First-principles data

## MgO (Fm-3m), Ga on Mg's site next to a vacancy of Mg, in its lowest form at each charge
DD-r2SCAN results
remark: the supercell may bias an open shell's anisotropy; not checked against measurements
lowest principal elastic dipole moment at charge 0 (positive sign: defect expands the lattice): -2.2 eV
middle principal value of the elastic dipole tensor Pij at q = 0 (positive = expands the crystal): 1.0 eV
P1 in the 0 charge state (elastic dipole principal values ordered P1 ≥ P2 ≥ P3, positive for dilatation of the crystal): 1.3 eV

## bare α-Al2O3(0001), F atom (bonded to C, and to Al of the surface) of intact adsorbed CH2F2, coverage 0.73 per nm²
r2SCAN ΔSCF on r2SCAN+rVV10 geometries results
remark: its lab check passed, but had no case like this
F 1s binding energy (referenced to the vacuum level of the adsorbate-free surface, calibrated to one measured line): 693.91 eV

## hafnium oxide (HfO2) (Pca21), strontium-for-hafnium substitution (Sr_Hf), charge -1, spin 1/2, about C1 symmetry, nucleus: Hf with 7 O at 2.04 to 2.25 Å, 3.11 Å from the atom with the most spin
DFT-HSE06 results
remark: this charge is never the stable one; the electron may be partly the host's own; the isotropic part lacks core polarization
smallest-magnitude principal value of the ¹⁷⁷Hf hyperfine tensor: -5.75 MHz
intermediate-magnitude principal value of the ¹⁷⁷Hf hyperfine tensor: -5.84 MHz
principal component of A(¹⁷⁷Hf) with the largest absolute value: -6.58 MHz

## beta-Si3N4, rhodium-for-silicon substitution (Rh_Si), charge 0, spin 1/2, about Cs symmetry, nucleus: Rh with 4 N at 1.84 to 2.00 Å, part of the defect and with the most spin
DD-PBE0 on HSE06 geometries results
remark: transition-metal guests' couplings missed their lab check; the orbital term is left out, and may be large
isotropic hyperfine constant a_iso of rhodium-103: 33.4 MHz
anisotropic ¹⁰³Rh hyperfine constant b (A∥ = a + 2b): 16.7 MHz

## Al(C2H5)F2 on Al-terminated NiAl(100)
detailed balance with unit sticking on r2SCAN+rVV10//rev-vdW-DF2 results
remark: the same calculation in rev-vdW-DF2 missed its lab check on binding energies
log10 k_des (s⁻¹) at 200 °C: -12.8
log10 k_des (s⁻¹) at 300 °C: -7.5
log10 k_des (s⁻¹) at 400 °C: -3.8

## hexagonal La2O3 with a bare (0001) surface, Mo atom (in F5Mo; bonded to 5 F, and to O of the surface) of reacted MoF6 (split into F5MoO (with O from the slab, on La) and F (on La)), surface coverage 0.83 nm⁻²
PBEsol ΔSCF on r2SCAN+rVV10 geometries results
remark: not checked against measurements; other products may be lower; a little less sure, as it converged slowly; less sure for a transition metal in a compound
Mo 3d5/2 binding energy shift relative to Mo bonded to 6 F in gas-phase MoF6: -5.40 eV

## amorphous In2O3, O atom (bonded to 3 In; 3.12 Å from the defect) at interstitial H (charge +1; as a hydroxyl; nearest metals In at 2.5 Å, In at 2.6 Å, In at 2.6 Å, In at 3.0 Å and In at 3.4 Å)
DFT-r2SCAN results
remark: such values missed their lab check; a learned potential made the glass
¹⁷O QCC (C_Q): -5.27 MHz
ηQ: 0.59

## reaction chd* → cyclo[CH2CHCHCHCHCH]* + H* on Rh(111) precovered with 7.9 CO per nm², 1.01 nm² cell, chd: 1,3-cyclohexadiene
rev-vdW-DF2 results
remark: this method missed its lab check on clean surfaces' barriers
activation energy from the adsorbed reactant: 0.25 eV
reverse activation barrier from the separately adsorbed products: 0.52 eV

## SiO2 on biaxially strained Si0.75Ge0.25(110) (in-plane lattice constant of Si), Si dangling bond (backed by three Si, a centre of the Pb family) near the interface, 0.7 Å into the Si0.75Ge0.25 from interface 2, total charge 0, reaction: Si-H + HF → Si-F + H2
RPBE + transition-state theory with a kT/h prefactor results
remark: one path at one site in one model; an end point may not be fully relaxed; the products have a lower arrangement; not checked against measurements
log10 of the backward rate constant in s⁻¹, including ZPE correction, at 125 °C: -2.3
log10 of the backward rate constant in s⁻¹, including ZPE correction, at 400 °C: 4.2

## 2H-WSe2 (P63/mmc) containing 2.0×10²¹ cm⁻³ substitutional Br_Se defects (6.25% of Se sites), layered bulk, neutral dopants in a periodic supercell, undoped r2SCAN+rVV10 lattice parameters, without SOC
HSE06 on r2SCAN+rVV10 geometries results
remark: not checked against measurements
shift with doping of the lowest-lying state of the split conduction band minimum (CBM): -0.504 eV
lowest-sublevel spectral weight of the split conduction band minimum (CBM): 26 %
energy shift on doping of the second-lowest component of the split conduction band minimum: -0.232 eV
spectral weight of the second-lowest CBM-derived level: 38 %
doping-induced shift of the third-lowest sublevel of the split conduction band edge: -0.127 eV
spectral weight of the third-lowest CBM-derived level: 19 %

## O adatom on the Al-terminated (10-11) surface of Ni2Al3
rev-vdW-DF2 results
remark: this method missed its lab check
energy of formation from H2O(g) and H2(g): -2.18 eV

## extra H atom at an interstitial site near the amorphous La2O3/amorphous SiO2 interface, in amorphous La2O3, 4.0 Å away from interface 1, relaxed coordination 1 × La + 1 × O in charge state +1 and 3 × La in charge state -1
HISS results
remark: one site in one model; a metastable level in HSE06; includes a wider rearrangement of the stack; the H stays a proton, with its electrons on the stack's own atoms; a charge may be bound only by the small cell; the same calculation in HSE06 missed its lab check
defect level (0/-1) above EV of a-La2O3: 3.12 eV

## interstitial Nb in amorphous Ru37Ta37N26, largest-void insertion with ionic relaxation, mean of the per-site values
DFT-r2SCAN results
remark: a learned potential made the glass
Bader effective charge of Nb at the easiest hop's saddle, positive for electron loss: 1.40 e
Bader atomic volume of Nb at the saddle point of the lowest-barrier jump: 13.1 Å3
magnetic moment of Nb at the easiest hop's saddle: 0 μ_B
distance between Nb and the closest neighboring atom at the saddle point of the lowest-barrier jump: 2.06 Å

## P on Ge's site with added H near the interface of pseudomorphic Si0.5Ge0.5 on Si(001), distance from interface 1 into the Si0.5Ge0.5: 3.5 Å
DFT-r2SCAN results
remark: one site in one model; the passivant doesn't stay bonded at the defect; not checked against measurements
Eb vs. free H atom (EF = EV of Si0.5Ge0.5, positive when bound): 1.21 eV
E_bind(H) (isolated-atom reference, exothermic positive, EF at midgap of Si0.5Ge0.5): 1.42 eV
binding energy relative to an isolated H atom with the Fermi level at the conduction band minimum of Si0.5Ge0.5 (positive = bound): 1.63 eV

## Ru (P63/mmc), sheared along [-12-10] on (10-11), cell otherwise free to relax
DFT-PBEsol results
remark: the same calculation in r2SCAN missed its lab check; in r2SCAN an instability sets in before the peak
ideal shear strength τ_max (first peak of true stress vs. strain): 27.2 GPa

## zinc sulfide (ZnS) (F-43m), S-site O at the (111) ISF, net charge 0 e
HSE06 on r2SCAN geometries results
remark: not checked against measurements
segregation energy at the site closest to the fault plane (negative = bound): -0.006 eV
E_seg at the most stable site near the fault, negative for binding: -0.012 eV

## adsorbed H atom on the Cu(100) surface, least tightly bound of 6 adsorbed H per cell (10.2 per nm²), on its energetically most favorable site, with the others kept on the surface
rev-vdW-DF2 results
remark: metastable, as a structure with another adatom moved lies lower
maximum host-atom displacement induced by all H atoms in the cell: 0.10 Å
substrate distortion energy E_dist per cell from all hydrogen atoms combined: 0.17 eV

## ligand-exchange pathway from RhF6 + SiCl4 to RhClF5 + SiCl3F in the gas phase
transition-state theory with Eckart tunneling on ωB97M-V//ωB97X-D3(BJ) results
remark: not checked against measurements; in ωB97M-V at 300 °C it's limited by collisions, so only an upper bound; overstated, as the saddle lies below the reactants; a second search found a slower path, over a saddle
log10 of the high-pressure-limit rate constant (cm³ molecule⁻¹ s⁻¹) at 100 °C: -9.6
log10 of the high-pressure-limit rate constant (cm³ molecule⁻¹ s⁻¹) at 200 °C: -9.6
log10 of the high-pressure-limit rate constant (cm³ molecule⁻¹ s⁻¹) at 300 °C: -9.6
log10 of the high-pressure-limit rate constant (cm³ molecule⁻¹ s⁻¹) at 400 °C: -9.6

## a shorted capacitor of wurtzite Al0.67Sc0.33N (0001) on Ti-ended TiN(111) and under W(110), 8 cation planes thick, ordered alloy with zigzag chains of the rarer cation, rock-salt TiN and bcc W strained to fit the film, abrupt single-domain model, polarized toward the top interface, at the interface that the polarization points toward
r2SCAN+rVV10 results
remark: not checked against measurements; the bottom electrode is strained by up to 5.6%
area-normalised count of contacts from film scandium to electrode tungsten: 18.1 per nm²
shortest Sc(film)–W(electrode) distance: 2.79 Å
mean contact distance d(Sc_film–W_electrode): 3.51 Å

## C-doped InAlP2 (P-4m2, 1.4×10²¹ cm⁻³, 12.5% of In sites substituted), long-range-ordered alloy, q = 0 dopant with periodic images, r2SCAN lattice of the undoped host, site point group m, no SOC
LAK on r2SCAN geometries results
remark: not checked against measurements; another form is close in energy, and other methods may prefer it
theoretical E − E_VBM of the second-lowest minority-spin impurity band in the gap, band average: 2.17 eV
theoretical minimum of the second-lowest minority-spin dopant-induced band in the gap relative to the valence band maximum: 1.83 eV
theoretical top edge of the second-lowest spin-minority impurity band in the band gap relative to the valence band maximum: 2.38 eV
filling fraction of the second-lowest in-gap impurity band in the minority-spin channel: 0.0 %
C character of the second-lowest minority-spin in-gap impurity band: 14 %
contribution of the neighbors of C to the second-lowest minority-spin impurity band in the gap: 26 %

## Ta_Ru substitutional defect in amorphous Ru72B28, mean of the per-site values
RPBE on r2SCAN geometries results
remark: not checked against measurements; a learned potential made the glass; only 2 sites gave a value; sites were chosen for an easy hop of the host's atom
Em into a neighbouring V_Ru: 0.73 eV

## O vacancy with added NH near the interface of amorphous Al2O3 on ZnO(11-20), 0.5 angstroms inside the Al2O3 (amorphous) from interface 1
TASK results
remark: one site in one model; the glass itself may hold the carrier; its depth differs with its charge; the same calculation in HSE06 missed its lab check
Fermi level position above the ZnO VBM where the stable charge state changes between +2 and 0: 0.20 eV

## ordered Ga0.75Al0.25P (P-43m), titanium-for-aluminum substitution (Ti_Al), atomically ordered alloy
r2SCAN with HSE06 band edges results
remark: such peaks were too low in GaN; this method missed its lab check on levels
peak emission energy Eem for electron capture at charge +1 (if radiative): 1.17 eV

## gaseous NbBr5, name: niobium pentabromide
G0W0@ωB97X-D3(BJ)//ωB97X-D3(BJ) results
remark: not checked against measurements
binding energy of occupied level 7 counted down from the HOMO, degenerate levels counted once: 13.3 eV
binding energy of occupied level 8 counted down from the HOMO, degenerate levels counted once: 23.8 eV
binding energy of occupied level 9 counted down from the HOMO, degenerate levels counted once: 24.4 eV
binding energy of occupied level 10 counted down from the HOMO, degenerate levels counted once: 24.7 eV